DFT results

HSE06 on r²SCAN geometries predicts that SnO₂ (P42/mnm) doped on the Sn site at an atomic ratio Te/(Te+Sn) of 4.17% (1.1×10²¹ cm⁻³) (periodic neutral impurities, r2SCAN lattice of the undoped host, spin-orbit coupling neglected) (remark: not checked against measurements) has a calculated mean energy of the in-gap dopant band (VBM = 0) of 1.84 eV, a calculated lower edge of the impurity band (IB) in the bandgap relative to EV of 1.51 eV, a calculated upper edge of the in-gap impurity band relative to the VBM of 1.94 eV, an occupancy of the in-gap impurity band of 100 %, a projection of the in-gap impurity band onto the Te atom of 27 % and a projection of the in-gap impurity band onto the atoms adjacent to Te of 51 %. HSE06 on r²SCAN geometries predicts that heavily O-doped Si₃Ge (P-4m2) with 6.25% substitution on the Ge sublattice (7.5×10²⁰ cm⁻³) (ordered alloy, periodic array of neutral dopants, at the undoped r2SCAN lattice, site symmetry mm2, no spin-orbit coupling) (remark: not checked against measurements) has a calculated mean energy of the in-gap dopant band (VBM = 0) of 1.01 eV, a calculated lower edge of the impurity band (IB) in the bandgap relative to EV of 0.79 eV, a calculated upper edge of the in-gap impurity band relative to the VBM of 1.23 eV, an occupancy of the in-gap impurity band of 0.0 %, a projection of the in-gap impurity band onto the O atom of 1 % and a projection of the in-gap impurity band onto the atoms adjacent to O of 43 %. HSE06 on r²SCAN+rVV10 geometries gives hexagonal 2H-WS₂ (P63/mmc) with S sites 2.08% occupied by Si (7.7×10²⁰ dopants/cm³) (layered bulk crystal, periodic neutral dopants, pristine r2SCAN+rVV10 cell, no SOC) (remark: not checked against measurements; the valence band edge is ill-defined) a calculated mean energy of the in-gap dopant band (VBM = 0) of 0.42 eV, a calculated lower edge of the impurity band (IB) in the bandgap relative to EV of 0.37 eV, a calculated upper edge of the in-gap impurity band relative to the VBM of 0.60 eV, an occupancy of the in-gap impurity band of 0.0 %, a projection of the in-gap impurity band onto the Si atom of 25 % and a projection of the in-gap impurity band onto the atoms adjacent to Si of 23 %. HSE06 on r²SCAN geometries predicts that SiGe (F-43m) with Se replacing 1.56% of the Ge atoms (3.7×10²⁰ cm⁻³) (ordered alloy, neutral dopants in a periodic supercell, undoped r2SCAN lattice parameters, without SOC) (remark: not checked against measurements; its carriers are neither clearly free nor bound) has a calculated mean energy of the in-gap dopant band (VBM = 0) of 0.84 eV, a calculated lower edge of the impurity band (IB) in the bandgap relative to EV of 0.51 eV, a calculated upper edge of the in-gap impurity band relative to the VBM of 0.95 eV, an occupancy of the in-gap impurity band of 97 %, a projection of the in-gap impurity band onto the Se atom of 12 % and a projection of the in-gap impurity band onto the atoms adjacent to Se of 33 %.